Calculated properties

Crystal, Symmetry, Case, Theory, Remark, Result
LiSm2Ni2, P4/mbm, -, PBEsol, -, formation energy -0.22 eV per atom
SrSO4, P21/c, carriers: electrons, "HSE06 with spin-orbit coupling where it matters, at 300 K", -, density-of-states mass of the electrons in HSE06 0.48 mₑ
Th8Zn5Ga3Si10, "Amm2, No. 38", -, r²SCAN, -, density 8.32 g/cm³; energy above competing phases 37 meV/atom; states at Fermi level 0.50 per eV per atom
Ta4PdPb, "P4/nmm, No. 129", -, r2SCAN+rVV10, -, formation energy -0.03 eV per atom
VNi5, "P2/m, No. 10", (001) surface, the study of adsorption in HSE06+D4 (starting from r2SCAN's structures), -, adsorption energy of CO by HSE06+D4 -1.46 eV
Re3Al2B, "P4_132, No. 213", (100) surface, r²SCAN, perhaps lowered by a distortion, surface energy 2.03 J/m²
ordered V2W0.5Mo1.5O11, "Cc, No. 9", -, r²SCAN, -, calculated band gap 1.49 eV
Ca2Hf3O8, "C2/m, No. 12", -, r²SCAN, -, density 6.75 g/cm³; energy above competing phases 62 meV/atom; cohesive energy 7.16 eV/atom
BaGaAsO, Cmcm, -, r2SCAN+rVV10, -, shear modulus 42 GPa; Young's modulus 103 GPa
Hf2N, "R-3m, No. 166", -, r²SCAN, -, volume 15.5 Å³ per atom
Th3HfO8, "Pm-3m, No. 221", -, r²SCAN, -, formation energy -4.00 eV per atom
Ti5Si3O, "P6_3/mcm, No. 193", (11-21) surface, r²SCAN, -, surface energy 2.21 J/m²
Na2DyTcO6, P21/c, (100) surface, r²SCAN, -, surface energy 0.88 J/m²
K4Sc14Se21, "C2/m, No. 12", (001) surface, LDA, -, work function 1.56 eV
HfSn4O10, "Pmma, No. 51", -, r²SCAN, -, calculated band gap 1.88 eV
Zn2As2O7, "P2_1/c, No. 14", -, r²SCAN, -, density 4.88 g/cm³; energy above competing phases 4 meV/atom; cohesive energy 4.07 eV/atom
Cs16Ag7Bi8InBr48, R-3, -, HSEsol, -, net magnetic moment 0.00 μB per atom
KCr3Ir2S8, "C2/m, No. 12", (20-1) surface, r²SCAN, -, ionization potential 3.86 eV
Sr3CdSn12O16, "P3, No. 143", (11-20) surface, r²SCAN, -, surface energy 0.42 J/m²
Ba2V2Te2O11, "P2_1/m, No. 11", (010) surface, r²SCAN, perhaps lowered by a distortion, surface energy 0.48 J/m²
Gd4Ti3O12, "P2_1/c, No. 14", -, r²SCAN, the magnetic order is undecided, net magnetic moment 0.00 μB per atom
BaRu2Al9, "P6/mmm, No. 191", (11-20) surface, r²SCAN, -, surface energy 1.29 J/m²
BaAl2ON2, "Pca2_1, No. 29", -, r2SCAN+rVV10, -, shear modulus 40 GPa; Young's modulus 99 GPa
Rb2HgI2Cl2, "P2_1/m, No. 11", (010) surface, r2SCAN+rVV10, -, surface energy 0.20 J/m²